Calculated properties

compound & symmetry & case & functional & result \\
\hline
ZnIBr & I2$_1$2$_1$2$_1$ & - & DD-RSH-CAM with spin-orbit coupling & theoretical electronic band gap 5.23 eV \\
Lu$_2$Cd$_3$Sn$_3$ & R$\bar{3}$m & wavelength: 633, thickness: 10 & r²SCAN & spectrally averaged (400–700 nm) volume-normalised absorption of a small nanosphere in water 13.0 μm² per μm³; spectrally averaged (700–1350 nm) volume-normalised absorption of a small nanosphere in water 3.1 μm² per μm³; mean interband contribution to Im ε between 800 and 2500 nm 56.8 \\
BaZn$_2$P$_2$ & Pnma & - & HSE & net magnetic moment μ 0.00 Bohr magnetons per atom \\
Li$_2$MgPb & Fm$\bar{3}$m & - & GGA-PBEsol & ρ(300 K) for 8 nm × 8 nm wire 33.6 μΩ·cm \\
Tl$_2$SbF$_5$ & P4mm & - & vdW-DF-cx & mass per unit volume 5.34 g/cc; energy relative to competing phases 82 meV per atom \\
W2ReFe2 & R-3m & - & r²SCAN & formation energy from the elements 0.14 eV atom⁻¹ \\
CaIrO3-type Al2O3 & Cmcm & - & r²SCAN & average electron effective mass 0.39 mₑ \\
NbGaGe & Fdd2 & - & r²SCAN & intrinsic resistivity at 300 K 20.6 μΩ·cm \\